Computed values

Formula  Space group  Case  observed  Method  Remark  Calculated energy gap [eV]
Cr6 Ir1 Rh1  Pm-3  -  -  AM05  -  0.00
Al1 Ga1 V6  Amm2  using the Ta6AlGa cell parameters  -  GGA-PBEsol  -  0.00
Au1 Ca1 Sb1  P63mc  -  -  HSE  -  0.00
indium antimonide  P42/mnm  -  InSb (zincblende, F-43m): band gap 0.18 eV (298 K)  HSE  -  0.32
Cu2HgSiO4  Pmn21  -0.75% uniaxial strain along [010]  -  HSE  -  0.24
LiNbO3-type ZnSnO3  R3c  +1.5% biaxial strain in the (11-20) plane  unstrained ZnSnO3 (R3c): band gap 3.4 eV  GLLB-SC  -  3.01
Cu1 Ga2 Zn1  Cmcm  -3% (010) biaxial strain, out-of-plane dimension fixed  -  HSE12+SOC  -  0.00
C4H6P10  P21/c  -  -  r²SCAN+D3(BJ)  -  0.35
As3 Ga1 In2  C2/m  (001) plane strained biaxially by +2%  -  HSE  -  0.00
Cu1 O8 S2 Zn1  C2/m  -  -  HISS  -  4.38
Al3 Ti2 W1  Cmmm  -  -  optB88-vdW  -  0.00
Ir1 Pt5  C2/m  at a pressure of 4 GPa  -  HSE  -  0.00
W3Pt  Pm-3n  +2% biaxial strain in the (001) plane  -  HSE  -  0.00
In3 Na1  Pm-3m  -  -  GGA-PBEsol  -  0.00
Al1 In1 Mg1 O6 Sn1  R3  -  -  PBE0  -  5.08
germanium-III  -  (001) plane strained biaxially by +1%  -  r²SCANh  -  1.03
HfTi5C4  P3m1  at 16 GPa  -  LDA  -  0.00
Ga7AlSe5S3  P3m1  -  -  DD-r²SCANH  -  2.41
lutetium fluoride  Pm-3m  uniaxially strained by -1.2% along [001]  -  GGA-PBEsol  -  6.03
lanthanum yttrium oxide  R-3  at a pressure of 9 GPa  -  HSE  -  5.56
TiCo6Ge6  P6/mmm  -  -  PBEsol+SOC  -  0.00
Fe2 N1 S3  Cc  -  -  HSE12s  doubtful  1.04
C5 Fe1 O5  C2/c  at a pressure of 2 GPa  -  rVV10  -  3.26
Al2SSe2  I41md  -  -  HSE  -  3.61
Hg6 Pb1 Se8 Zn1  Pm  -  -  HSE  -  0.48
Pb3 Pd1 Sr1  I4mm  using the SrPdSn3 cell parameters  -  r²SCAN  -  0.00
La4Ge2SSe  Cmmm  at 0.5 GPa  -  MS-B86bl  -  0.00
Ge1 Pb1 Sn2  P-6m2  (10-10) plane strained biaxially by +1.6%  -  HSE  -  0.00
Mo1 O6 W1  R3m  -  -  r²SCAN  -  2.21
rock-salt cadmium sulfide  Fm-3m  at a pressure of 2.5 GPa  CdS (wurtzite, zincblende) at ambient pressure: band gap 2.42 eV (300 K, direct)  r²SCANh  -  1.31
Au3 In3 Ni2 Pd4  P3m1  -  -  rSCAN  -  0.00
Ba1 Sn2 Te3  P-3m1  P-3m1 chemical order, 17% hetero-pairs  -  r²SCAN0  -  1.43